DFT results

rearranged form of amorphous HfO2 with F, then modified (O replaced by 2 F: 3.3 per nm²), recoil ejection of HfF5 from the surface, 15.99 eV outward normal kick, whole HfF₅ moiety with shared ligands, anchored by 1 Hf-O, 1 Hf-F and 4 F-Hf bonds, Hf 2.21 Å below the highest atom, 1.19 nm² cell, 0 K, 1 trajectory by r²SCAN molecular dynamics (remark: may be off, as the trajectory didn't conserve energy well; a learned potential made the glass) → maximum retarding force on the recoiling HfF₅ fragment 5.83 eV/Å, vertical displacement of HfF₅ at maximum force 0.61 Å, off-normal angle of the HfF₅ trajectory as it gets clear of the surface 8 °, translational kinetic energy of HfF₅ parallel to the surface at the moment of escape 0.10 eV, KE_rot + KE_vib of HfF₅ as it clears the surface 2.31 eV, E_kin of the slab at the instant the ejected HfF₅ clears the surface 1.33 eV